According to r²SCAN, Mn3GeSn2 (P6/mmm) has an electronic DOS in a window of about ±0.4 eV centered on the Fermi energy of 0.462 states/eV per atom, a spin polarization near the Fermi level of -20.47 % and a maximum spin magnetic moment on a single atom of 2.836 Bohr magnetons.

At the HSE level, CdSn3Te4 (P4/mmm) (remark: doubtful) shows an electronic DOS in a window of about ±0.4 eV centered on the Fermi energy of 0.114 states/eV per atom.

According to r2SCAN+rVV10, Hf3Ir3Co3Al2In (Imm2) has an electronic DOS in a window of about ±0.4 eV centered on the Fermi energy of 0.269 states/eV per atom, a spin polarization near the Fermi level of 83.54 % and a maximum spin magnetic moment on a single atom of 1.319 Bohr magnetons.

At the HSE level, a neutral Sn-on-Ni antisite defect (Sn_{Ni}) (site 3 of 4) in La3Ni8Sn (Cm) (36-atom host supercell) shows an electronic DOS in a window of about ±0.4 eV centered on the Fermi energy of 0.496 states/eV per atom.

At the vdW-DF level, the neutral B interstitial (B_{i}) in Zr2TaNbN4 (P3m1) (32-atom host supercell) shows an electronic DOS in a window of about ±0.4 eV centered on the Fermi energy of 0.312 states/eV per atom.

According to optB88-vdW, a substitutional Tl impurity at the In site (Tl_{In}) (site 3 of 3) in Sr2AuIn3 (Cm) (1 out of 12) has an electronic DOS in a window of about ±0.4 eV centered on the Fermi energy of 0.468 states/eV per atom.

At the MS-PBEl level, Ru2CoNiAl4 (P4/mmm) shows an electronic DOS in a window of about ±0.4 eV centered on the Fermi energy of 0.248 states/eV per atom.

At the r2SCAN+SOC level, a neutral C vacancy (Vac_{C}) (next to 1 Mo, 3 Ta and 2 V) in Ta4VMoC4 (P-1) (30-atom host supercell) shows an electronic DOS in a window of about ±0.4 eV centered on the Fermi energy of 0.422 states/eV per atom.

At the rev-vdW-DF2 level, a neutral H interstitial in MgLaRu (P31m) (27-atom cell) shows an electronic DOS in a window of about ±0.4 eV centered on the Fermi energy of 0.568 states/eV per atom.

According to optPBE-vdW, a substitutional Br impurity at the Te site (Br_{Te}) in 1T-silicon ditelluride (P-3m1) (1 out of 18) has an electronic DOS in a window of about ±0.4 eV centered on the Fermi energy of 0.451 states/eV per atom.

According to r2SCAN-L, AlB2-type MgB2 (P6/mmm) has an electronic DOS in a window of about ±0.4 eV centered on the Fermi energy of 0.209 states/eV per atom.

At the GGA-PBEsol level, a neutral Ni-on-Nb antisite defect (Ni_{Nb}) in NbNi5 (F-43m) (24-atom host supercell) shows an electronic DOS in a window of about ±0.4 eV centered on the Fermi energy of 1.307 states/eV per atom, a spin polarization near the Fermi level of -4.56 %, a total magnetization of the cell of 0.988 Bohr magnetons and a maximum spin magnetic moment on a single atom of 0.309 Bohr magnetons.

At the HSE level, a neutral Se vacancy (Vac_{Se}) (site 1 of 3) in Mo3VSe3Te5 (P3m1) (36-atom host supercell) shows an electronic DOS in a window of about ±0.4 eV centered on the Fermi energy of 0.044 states/eV per atom, a spin polarization near the Fermi level of 59.05 %, a total magnetization of the cell of 5 Bohr magnetons and a maximum spin magnetic moment on a single atom of 2.035 Bohr magnetons.

According to HSE, a neutral Fe vacancy (V_{Fe}) in FePd2Ni5 (Pbam) (32-atom host supercell) (remark: doubtful: the cells may be in different spin or electronic states, so their differences needn't come from the stated change) has an electronic DOS in a window of about ±0.4 eV centered on the Fermi energy of 0.306 states/eV per atom, a spin polarization near the Fermi level of -37.89 % and a total magnetization of the cell of 31.09 Bohr magnetons.

At the DFT-LDA level, a substitutional F impurity at the O site (F_{O}) in BaRuO3 (barium ruthenium trioxide) (P63mc) (5.56% F doping) (remark: doubtful: the cells may differ in a second way, such as a distortion that only some of them made, so their differences needn't come from the stated change) shows an electronic DOS in a window of about ±0.4 eV centered on the Fermi energy of 0.569 states/eV per atom.

At the r²SCAN level, the neutral He interstitial (He_{i}) in Y8CP3Se3 (R-3m) (30-atom host supercell) shows an electronic DOS in a window of about ±0.4 eV centered on the Fermi energy of 0.432 states/eV per atom.

According to GGA-PBEsol, Ni substituting for Pd (6-fold site) in LuPdAl (P31m) (1 in 9) has an electronic DOS in a window of about ±0.4 eV centered on the Fermi energy of 0.629 states/eV per atom.

According to r2SCAN+SOC, a neutral Ga vacancy (site 2 of 2) in V12AuGa3 (Pmmm) (32-atom cell) has an electronic DOS in a window of about ±0.4 eV centered on the Fermi energy of 1.207 states/eV per atom.

At the GGA-PBEsol level, CaPdAs (Amm2) shows an electronic DOS in a window of about ±0.4 eV centered on the Fermi energy of 0.444 states/eV per atom.

At the r2SCAN+rVV10 level, a neutral Ni vacancy (V_{Ni}) (next to 2 Ni, 2 Pd and 6 Si) in PdNi7Ge2Si6 (Pm) (32-atom host supercell) shows an electronic DOS in a window of about ±0.4 eV centered on the Fermi energy of 0.289 states/eV per atom.

At the HSE level, In substituting for Mg (site 1 of 3) in Mg5YAg6 (P2/m) (10% In) shows an electronic DOS in a window of about ±0.4 eV centered on the Fermi energy of 0.288 states/eV per atom.

According to MS-PBEl, a neutral Nb vacancy (V_{Nb}) in Hf2Ta2NbC5 (I4/mmm) (50-atom host supercell) has an electronic DOS in a window of about ±0.4 eV centered on the Fermi energy of 0.225 states/eV per atom.

At the DFT-LDA level, Ti3NbCo2 (P4/mmm) shows an electronic DOS in a window of about ±0.4 eV centered on the Fermi energy of 1.113 states/eV per atom.

According to r²SCAN, Zr5Pt3 (P-4m2) has an electronic DOS in a window of about ±0.4 eV centered on the Fermi energy of 0.701 states/eV per atom.

At the HSE12s level, Ni7AgB4 (Amm2) (far configuration) shows an electronic DOS in a window of about ±0.4 eV centered on the Fermi energy of 0.323 states/eV per atom.

At the r2SCAN+SOC level, a neutral Si-on-Ru antisite defect (Si_{Ru}) (site 3 of 3) in Ti4Ru5Si (P4/mmm) (40-atom host supercell) shows an electronic DOS in a window of about ±0.4 eV centered on the Fermi energy of 0.343 states/eV per atom.

According to N12, P substituting for N in Hf3AuN (R-3m) (1 in 7) has an electronic DOS in a window of about ±0.4 eV centered on the Fermi energy of 0.545 states/eV per atom.

At the r²SCAN level, a substitutional Ta impurity at the Ti site (Ta_{Ti}) in Cu3Au-type TiIr3 (1 out of 8) shows an electronic DOS in a window of about ±0.4 eV centered on the Fermi energy of 0.661 states/eV per atom.

At the HSEsol level, Mg substituting for Zn (14-fold site) in Y4FeZn3 (P4/mmm) (1 in 12) shows an electronic DOS in a window of about ±0.4 eV centered on the Fermi energy of 0.616 states/eV per atom, a spin polarization near the Fermi level of -1.71 % and a maximum spin magnetic moment on a single atom of 3.323 Bohr magnetons.

According to GGA-PBEsol, NbMo7 (R-3m) has an electronic DOS in a window of about ±0.4 eV centered on the Fermi energy of 0.552 states/eV per atom.

At the r²SCAN level, a neutral In vacancy (V_{In}) (next to 3 Ag and 6 In) in Au3Ag3In2 (P3m1) (32-atom host supercell) shows an electronic DOS in a window of about ±0.4 eV centered on the Fermi energy of 0.318 states/eV per atom.

According to BEEF-vdW, In substituting for Ir in IrCo2Al3 (P4/mmm) (1 in 4) has an electronic DOS in a window of about ±0.4 eV centered on the Fermi energy of 0.421 states/eV per atom, a spin polarization near the Fermi level of 17.33 % and a maximum spin magnetic moment on a single atom of 0.524 Bohr magnetons.